Calculated properties

DD-r2SCAN run on InGaZnO4 (space group P2/m), tungsten–fluorine defect pair (W_In–F_O), with its cations ordered, on the In site with 6 O neighbours at a mean 2.19 Å and the O site with 1 Ga + 3 In neighbours at a mean 2.15 Å, net spin 1 μB at charge +3 and 2 μB at charge +2 (remark: the pair isn't bound at some charges; such values missed their lab check) finished: relaxation energy (charge +3, from the geometry of charge +2) = 1.14 eV, Huang Rhys factor (charge +3, from the geometry of charge +2) = 42, effective phonon energy (charge +3, along the +3/+2 configuration coordinate) = 23 meV, relaxation energy (charge +2, from the geometry of charge +3) = 1.17 eV, Huang Rhys factor (charge +2, from the geometry of charge +3) = 43, effective phonon energy (charge +2, along the +3/+2 configuration coordinate) = 23 meV
rev-vdW-DF2 with HSE06 band edges run on YAG (Y3Al5O12) (space group Ia-3d), Be on Al's site, on the 24d site with 4 O neighbours at a mean 1.77 Å, with the pure elements as reservoirs (remark: not checked against measurements) finished: formation energy with Fermi level in mid gap = 1.96 eV, most stable charge with Fermi level in mid gap = -1 e
PBEsol on HSE06 geometries run on GaN, manganese–magnesium defect pair (Mn_Ga–Mg_Ga), charge -1, spin 2, about Cs symmetry, nucleus: Mg with 4 N at 2.03 to 2.09 Å, part of the defect, 3.13 Å from the atom with the most spin (remark: the sign means little, as η is near 1) finished: quadrupole coupling eQVzz/h of ²⁵Mg = -3.09 MHz
r2SCAN+rVV10 run on Q³ α-cristobalite SiO2(101) surface (4.9 SiOH nm⁻²), band of the antisymmetric C-H stretch of CH3 bonded to C (2 modes per cell) at the reacting site before the step O-Ru(EtCp)* + N2H4 → O-Ru(NHNH2)* + EtCpH (earlier: Ru(EtCp)(dmpd) binds at O-H and loses dmpd as Hdmpd; dmpd = 2,4-dimethylpentadienyl), 1.6 nm² cell (remark: such values missed their lab check in r2SCAN+rVV10) finished: harmonic wavenumber of the band's lowest mode = 3094 cm-1, harmonic wavenumber of the band's highest mode = 3113 cm-1, harmonic wavenumber (as seen by a field normal to the surface) = 3094 cm-1, harmonic wavenumber (as seen by a field parallel to the surface) = 3112 cm-1
r2SCAN meta-GGA run on BaF2 (space group Fm-3m), fluorite-type structure, in tension along [100], other stresses relaxed finished: distance between the F-F neighbours that the load stretches most (at 0% tensile strain) = 3.097 Å, distance between the F-F neighbours that the load stretches most (at 1% tensile strain) = 3.128 Å, distance between the F-F neighbours that the load stretches most (at 2.5% tensile strain) = 3.175 Å, distance between the F-F neighbours that the load stretches most (at 5% tensile strain) = 3.252 Å, distance between the F-F neighbours that the load stretches most (at 7.5% tensile strain) = 3.330 Å, distance between the F-F neighbours that the load stretches most (at 10% tensile strain) = 3.407 Å
r2SCAN ΔSCF on r2SCAN+rVV10 geometries run on bare monoclinic ZrO2(-111), Cl atom (bonded to Cl) of intact adsorbed Cl2, coverage 0.75 per nm² (remark: not checked against measurements; at best metastable, as a reacted form is lower) finished: initial-state part of the Cl 2p3/2 shift (relative to Cl bonded to Cl in gaseous Cl2) = -0.24 eV
PBEsol on rescaled r2SCAN geometries run on Ag (space group Fm-3m), In-Ni complex formed by replacing two Ag atoms with one In and one Ni, 108-site supercell, 5.03 Å apart, on lattice sites 5.03 Å apart, sharing 2 host neighbours (remark: the same calculation in r2SCAN missed its lab check on indium's pairs in Cu and Ag; may not be converged with the k-mesh) finished: binding energy (positive if they attract) = 0.002 eV
PW6B95-D3(BJ)//ωB97X-D3(BJ) run on gas-phase abstraction Ir(cod)Cp + H → Ir(cyclo[CH2CH2CHCHCH2CHCHCH])Cp + H2, cod: 1,5-cyclooctadiene (remark: the same calculation in ωB97M-V missed its lab check on transition metals' reaction enthalpies) finished: reaction enthalpy at 298 K = -55.8 kJ/mol
rev-vdW-DF2 on r2SCAN+rVV10 geometries run on borophosphosilicate glass (Si28B6P4O75, B:P:Si = 3:2:14), reaction B-O + H2S → B-SH + H-O of one molecule with one B-O bond, mean over 3 typical bonds (remark: the same calculation in r2SCAN+rVV10 missed its lab check on reaction energies; the glass is a bond-switching model; at some sites the attacked bond doesn't fully break) finished: reaction energy (from the free gas and the empty glass, negative if favourable) = 0.94 eV
HISS run on bixbyite Y2O3, iron atom occupying an yttrium lattice site (Fe_Y), on the Y site with 6 O neighbours at a mean 2.28 Å, net spin 4 μB at charge -1 and 3 μB at charge -2, in a metastable form at charge -1 (remark: a real capture probably passes through an excited state; such barriers missed their lab check, and real ones can be far lower) finished: classical capture barrier from the configuration-coordinate curves (electron capture at charge -1) = 0.18 eV
r2SCAN+rVV10 run on amorphous La2O3 network, reaction La-O + HBr → La-Br + H-O of one molecule with one La-O bond, at one 2.36 Å bond picked for a low product, with the attacked La bonded to 6 O, and the leaving O to 3 La at angles of 105° and 114° to the bond (remark: this method missed its lab check on reaction energies; a learned potential made the glass; other bonds change too; the search is unsure in glasses with a metal; the molecule falls apart with no barrier; the attacked bond doesn't fully break) finished: reaction energy (from the free gas and the empty glass, negative if favourable) = -2.87 eV
r2SCAN meta-GGA run on GaAs (space group F-43m), ordered alloy formed by replacing 1 out of every 8 Ga atoms with Al, neutral Ga7AlAs8 cell of symmetry F-43m (remark: good to about 1 Å³) finished: volume change per Al atom (from the pure host) = 0.2 Å³
r2SCAN meta-GGA run on corundum (Al2O3), hafnium atom occupying an aluminum lattice site (Hf_Al), charge -1 finished: on-site force constant of Hf (softest direction) = 29.4 eV/Å², on-site force constant of Hf (intermediate direction) = 35.4 eV/Å², on-site force constant of Hf (stiffest direction) = 35.4 eV/Å²
r2SCAN+rVV10 with HSE06 band edges run on 2H-MoTe2, lanthanum atom occupying a molybdenum lattice site (La_Mo) (remark: this method missed its lab check) finished: highest stable charge = 0.00 e
r2SCAN+rVV10 on rescaled rev-vdW-DF2 geometries run on substitutional Sb at a site 4.6 Å below the Mo(100) surface (remark: the same calculation in rev-vdW-DF2 missed its lab check on pure metals) finished: substitution energy (Sb taken from gaseous SbH3 minus 3/2 H2, Mo returned to solid Mo) = -0.32 eV
PBEsol ΔSCF on r2SCAN+rVV10 geometries run on bare Ta(110), Ru atom (in C8H10O2Ru; bonded to 6 C, and to 3 Ta of the surface) of the adsorbed product of the step Ru(dmbd)(CO)3 → Ru(dmbd)(CO)2* + CO* (dmbd = 2,3-dimethylbutadiene), coverage 0.81 per nm² (remark: its lab check passed, but had no case like this; its calibration, in a metal, may not carry over; the product may have lower forms; less sure for a transition metal in a compound) finished: core-level Ru 3d5/2 binding energy (from the Fermi level, calibrated to one measured line) = 279.98 eV